Calculated properties

When Hf2Ag3CuP4 [Cm, no. 8] is calculated with PET-OMat-S (machine-learned potential) (remark: doubtful: the cell and its end members may not have kept one structure), the ΔE_mix vs. P-3m1 Cu2HfP2 and P-3m1 Ag2HfP2 is 9.002 meV atom⁻¹.